With ωB97X-D3(BJ), we obtain for gaseous GaCl2(OMe) (name: dichloro(methoxo)gallium) an E_ZPE of 1.220 eV, a lowest normal-mode frequency (harmonic) of 55 cm-1 and a highest vibrational frequency in the harmonic approximation of 3120 cm-1.

Calculations on gaseous CuCp(thf)⁺ (doublet, cation of: (cyclopentadienyl)(tetrahydrofuran)copper) with ωB97X-D3(BJ) yield an E_ZPE of 5.500 eV.

With ωB97X-D3(BJ), we obtain for gaseous Ti(NHMe)(OMe)3 (name: trimethoxo(methylamido)titanium) an E_ZPE of 4.881 eV.

With ωB97X-D3(BJ), we obtain for gaseous MnCpF⁺ (quintet, cation of: (cyclopentadienyl)fluoromanganese) an E_ZPE of 2.316 eV.

Calculations on gaseous CClBr2⁻ (singlet, anion of: dibromochloromethyl radical) with ωB97X-D3(BJ) yield an E_ZPE of 0.134 eV.

With ωB97X-D3(BJ), we obtain for gaseous CuCp2⁺ (singlet, rearranged, cation of: bis(cyclopentadienyl)copper) an E_ZPE of 4.649 eV.

With ωB97X-D3(BJ), we obtain for gaseous SnMe(OMe) (name: methoxo(methyl)tin) an E_ZPE of 2.083 eV.

With ωB97X-D3(BJ), we obtain for gaseous CH2FCF3⁻ (doublet, much stretched, anion of: 1,1,1,2-tetrafluoroethane) (remark: the ion is at best metastable) an E_ZPE of 1.054 eV, a lowest normal-mode frequency (harmonic) of 62 cm-1 and a highest vibrational frequency in the harmonic approximation of 3354 cm-1.

Calculations on gaseous SH(OiPr)⁺ (doublet, cation of: hydrido(isopropoxo)sulfur) with ωB97X-D3(BJ) (remark: the ion is at best metastable) yield an E_ZPE of 2.941 eV.

With ωB97X-D3(BJ), we obtain for gaseous TaO2I⁺ (doublet, cation of: iododioxotantalum) an E_ZPE of 0.173 eV.

Calculations on gaseous Mo(CO)3(CNMe)⁺ (doublet, cation of: tricarbonyl(methyl isocyanide)molybdenum) with ωB97X-D3(BJ) yield an E_ZPE of 1.975 eV.

Calculations on gaseous TaO2F⁻ (doublet, anion of: fluorodioxotantalum) with ωB97X-D3(BJ) yield an E_ZPE of 0.188 eV.